crystal; space group; theory; remark; result
silver bismuth fluoride (AgBi4F13); I-4, #82; DFT-r2SCAN; -; "second-order elastic constant C11 84.1 GPa; second-order elastic constant C12 33.6 GPa; second-order elastic constant C13 35.2 GPa; second-order elastic constant C33 99.5 GPa; second-order elastic constant C44 25.4 GPa; second-order elastic constant C66 34.1 GPa"
SiBiP; Cc, #9; r2SCAN+rVV10; -; "second-order elastic constant C44 41.5 GPa; second-order elastic constant C55 25.8 GPa; second-order elastic constant C66 10.5 GPa; second-order elastic constant C15 5.0 GPa; second-order elastic constant C25 -15.6 GPa; second-order elastic constant C35 -37.2 GPa"
sodium neptunium nitride (NaNpN2); C2/m, #12; DFT-r2SCAN; -; "second-order elastic constant C44 27.6 GPa; second-order elastic constant C55 28.3 GPa; second-order elastic constant C66 92.7 GPa; second-order elastic constant C15 1.1 GPa; second-order elastic constant C25 -12.8 GPa; second-order elastic constant C35 -7.1 GPa"
nickel trialuminide; Pnma, #62; DFT-r2SCAN; -; "second-order elastic constant C11 215 GPa; second-order elastic constant C12 80.2 GPa; second-order elastic constant C13 86.2 GPa; second-order elastic constant C22 229 GPa; second-order elastic constant C23 74.6 GPa; second-order elastic constant C33 207 GPa"
Mg-Pd-Cu compound Mg2Pd3Cu; P4/mmm, #123; DFT-r2SCAN; elastically unstable; "second-order elastic constant C11 121 GPa; second-order elastic constant C12 141 GPa; second-order elastic constant C13 99.8 GPa; second-order elastic constant C33 174 GPa; second-order elastic constant C44 72.2 GPa; second-order elastic constant C66 77.0 GPa"
Hf-Pd-Zn compound Hf2Pd2Zn3; C2/m, #12; DFT-r2SCAN; -; "second-order elastic constant C11 210 GPa; second-order elastic constant C12 110 GPa; second-order elastic constant C13 107 GPa; second-order elastic constant C22 231 GPa; second-order elastic constant C23 101 GPa; second-order elastic constant C33 209 GPa"
orthorhombic disilver sulfate; -; DFT-r2SCAN; -; "second-order elastic constant C44 6.5 GPa; second-order elastic constant C55 14.9 GPa; second-order elastic constant C66 8.5 GPa"
Nb-W-Pt compound NbWPt6; P-6m2, #187; DFT-r2SCAN; -; "second-order elastic constant C11 475 GPa; second-order elastic constant C12 210 GPa; second-order elastic constant C13 190 GPa; second-order elastic constant C33 453 GPa; second-order elastic constant C44 84.3 GPa"
Mo-Rh-Ir compound MoRhIr2; Ama2, #40; DFT-r2SCAN; -; "second-order elastic constant C11 653 GPa; second-order elastic constant C12 203 GPa; second-order elastic constant C13 208 GPa; second-order elastic constant C22 603 GPa; second-order elastic constant C23 208 GPa; second-order elastic constant C33 595 GPa"
Sc-Ag-Zn compound ScAg4Zn5; P4/mmm, #123; DFT-r2SCAN; -; "second-order elastic constant C11 116 GPa; second-order elastic constant C12 91.3 GPa; second-order elastic constant C13 92.3 GPa; second-order elastic constant C33 118 GPa; second-order elastic constant C44 62.6 GPa; second-order elastic constant C66 63.2 GPa"
C9H11AlO2S; P-1; r2SCAN+rVV10; -; "second-order elastic constant C44 5.1 GPa; second-order elastic constant C55 7.2 GPa; second-order elastic constant C66 6.3 GPa; second-order elastic constant C14 -2.7 GPa; second-order elastic constant C15 0.0 GPa; second-order elastic constant C16 0.1 GPa"
Sr2Fe3Sb(PO4)6; R3, #146; r2SCAN+U; -; second-order elastic constant C15 -1.1 GPa
Y-Pd-Ag compound Y2PdAg3; Pmm2, #25; DFT-r2SCAN; -; "second-order elastic constant C44 0.6 GPa; second-order elastic constant C55 16.8 GPa; second-order elastic constant C66 20.7 GPa"
Cu2HgSiSe4; Pmn21; DFT-r2SCAN; -; "second-order elastic constant C11 99.7 GPa; second-order elastic constant C12 52.2 GPa; second-order elastic constant C13 42.6 GPa; second-order elastic constant C22 97.1 GPa; second-order elastic constant C23 39.4 GPa; second-order elastic constant C33 126 GPa"
Y5TeSe4; C2/m, #12; r2SCAN+rVV10; -; "second-order elastic constant C44 31.7 GPa; second-order elastic constant C55 48.7 GPa; second-order elastic constant C66 75.6 GPa; second-order elastic constant C15 -12.0 GPa; second-order elastic constant C25 -27.5 GPa; second-order elastic constant C35 40.3 GPa"
naldrettite (Pd2Sb); -; DFT-r2SCAN; -; "second-order elastic constant C44 43.9 GPa; second-order elastic constant C55 52.2 GPa; second-order elastic constant C66 49.9 GPa"
C8H20Cu3N2O14P4; P-1, #2; r2SCAN+rVV10; -; "second-order elastic constant C24 9.6 GPa; second-order elastic constant C25 -12.1 GPa; second-order elastic constant C26 -13.7 GPa; second-order elastic constant C34 6.6 GPa; second-order elastic constant C35 -4.2 GPa; second-order elastic constant C36 -5.1 GPa"
C7H8S; P2_1/c, #14; r2SCAN+rVV10; -; "second-order elastic constant C44 3.8 GPa; second-order elastic constant C55 8.5 GPa; second-order elastic constant C66 5.8 GPa; second-order elastic constant C15 0.0 GPa; second-order elastic constant C25 -0.7 GPa; second-order elastic constant C35 -2.2 GPa"
Hf-Ta-Ni compound HfTaNi6; P-6m2, #187; DFT-r2SCAN; -; "second-order elastic constant C11 373 GPa; second-order elastic constant C12 155 GPa; second-order elastic constant C13 138 GPa; second-order elastic constant C33 398 GPa; second-order elastic constant C44 68.6 GPa"
germanium(II) sulfide; P2_12_12_1, #19; DFT-r2SCAN; elastically unstable; "second-order elastic constant C11 66.1 GPa; second-order elastic constant C12 4.3 GPa; second-order elastic constant C13 0.9 GPa; second-order elastic constant C22 52.1 GPa; second-order elastic constant C23 9.6 GPa; second-order elastic constant C33 47.4 GPa"
BaPdZrTe3; P21/m; r2SCAN+rVV10; -; "second-order elastic constant C11 66.5 GPa; second-order elastic constant C12 28.1 GPa; second-order elastic constant C13 43.2 GPa; second-order elastic constant C22 86.5 GPa; second-order elastic constant C23 37.4 GPa; second-order elastic constant C33 70.2 GPa"
Mg-Fe-Al compound MgFe2Al10; Cmcm, #63; DFT-r2SCAN; -; "second-order elastic constant C11 181 GPa; second-order elastic constant C12 57.9 GPa; second-order elastic constant C13 49.6 GPa; second-order elastic constant C22 193 GPa; second-order elastic constant C23 41.3 GPa; second-order elastic constant C33 188 GPa"
Sc-Ni-In compound ScNiIn; P-62m, #189; DFT-r2SCAN; -; "second-order elastic constant C11 161 GPa; second-order elastic constant C12 81.5 GPa; second-order elastic constant C13 91.1 GPa; second-order elastic constant C33 119 GPa; second-order elastic constant C44 60.5 GPa"
Zn2Sn2SbP3; C2, #5; r2SCAN+rVV10; -; "second-order elastic constant C44 50.3 GPa; second-order elastic constant C55 34.8 GPa; second-order elastic constant C66 49.6 GPa; second-order elastic constant C15 -11.9 GPa; second-order elastic constant C25 0.0 GPa; second-order elastic constant C35 11.6 GPa"
Y2Sc2Ga2O; I4/mmm; DFT-r2SCAN; -; "second-order elastic constant C11 186 GPa; second-order elastic constant C12 58.8 GPa; second-order elastic constant C13 36.9 GPa; second-order elastic constant C33 153 GPa; second-order elastic constant C44 53.1 GPa; second-order elastic constant C66 86.6 GPa"
BaAlSbS4; P21/m; r2SCAN+rVV10; -; second-order elastic constant C46 -3.2 GPa
V3SiC2; P6_3/mmc, #194; DFT-r2SCAN; -; "second-order elastic constant C11 370 GPa; second-order elastic constant C12 134 GPa; second-order elastic constant C13 186 GPa; second-order elastic constant C33 389 GPa; second-order elastic constant C44 178 GPa"
Mn3Ni4Sn; R-3m; DFT-r2SCAN; -; "second-order elastic constant C11 272 GPa; second-order elastic constant C12 103 GPa; second-order elastic constant C13 86.4 GPa; second-order elastic constant C33 258 GPa; second-order elastic constant C44 47.6 GPa; second-order elastic constant C14 -45.0 GPa"
cubic Laves phase SrIr2; -; DFT-r2SCAN; -; "second-order elastic constant C11 232 GPa; second-order elastic constant C12 124 GPa; second-order elastic constant C44 65.4 GPa"
lanthanum aluminum nitride (La6Al2N); Fm-3m, #225; DFT-r2SCAN; -; "second-order elastic constant C11 60.8 GPa; second-order elastic constant C12 32.5 GPa; second-order elastic constant C44 27.5 GPa"
elpasolite Rb2NaYF6; -; DFT-r2SCAN; -; "second-order elastic constant C11 81.9 GPa; second-order elastic constant C12 20.5 GPa; second-order elastic constant C44 18.7 GPa"
Li4Ba3Bi4; Immm; r2SCAN+rVV10; -; "second-order elastic constant C11 66.8 GPa; second-order elastic constant C12 23.9 GPa; second-order elastic constant C13 15.9 GPa; second-order elastic constant C22 51.7 GPa; second-order elastic constant C23 9.0 GPa; second-order elastic constant C33 70.5 GPa"